HSE06 ΔSCF on r²SCAN+rVV10 geometries run on amorphous Al2O3 surface with F at an areal density of 7.2 atoms/nm², surface Al atom (bonded to 3 O and F, and to C of the adsorbate; 1.4 Å below the adsorbate-free surface's top heavy atom) beside reacted GaMe3 (split into C2H6Ga (on F) and CH3 (on Al)), surface coverage 0.90 nm⁻² (remark: its lab check passed, but had no case like this; one small patch, and a learned potential made the glass; the surface is metastable, as it has a lower form; other products may be lower) finished: core-level Al 2p3/2 binding-energy shift (relative to the substrate's own line) = -0.20 eV
RPBE ΔSCF on r²SCAN+rVV10 geometries run on clean RuAl(110) surface, surface Al atom (bonded to 6 Ru and 3 Al, and to Co of the adsorbate; level with the adsorbate-free surface's top heavy atom) beside intact adsorbed CoCp(CO)2, surface coverage 1.00 nm⁻² (remark: its lab check passed, but had no case like this) finished: core-level Al 2p3/2 binding-energy shift (relative to the substrate's own line) = 0.20 eV
PBEsol ΔSCF on r²SCAN+rVV10 geometries run on clean NiAl(110) surface, surface Al atom (bonded to 6 Ni and 4 Al, and to Br of the adsorbate; 0.1 Å above the adsorbate-free surface's top heavy atom; one of 4 alike) beside intact adsorbed TiBr4, surface coverage 1.08 nm⁻² (remark: its lab check passed, but had no case like this) finished: core-level Al 2p3/2 binding-energy shift (relative to the substrate's own line) = 0.35 eV
r²SCAN ΔSCF on r²SCAN+rVV10 geometries run on bare AlN(10-10), surface Al atom (bonded to 3 N, and to Cl of the adsorbate; 0.1 Å below the adsorbate-free surface's top heavy atom; one of 2 alike) beside intact adsorbed SiH2Cl2, coverage 1.08 per nm² (remark: its lab check passed, but had no case like this; at best metastable, as a reacted form is lower) finished: core-level Al 2p3/2 binding-energy shift (relative to the substrate's own line) = 0.74 eV, initial-state part of the Al 2p3/2 shift (relative to the substrate's own line) = 0.62 eV, final-state (screening) part of the Al 2p3/2 shift (relative to the substrate's own line) = 0.12 eV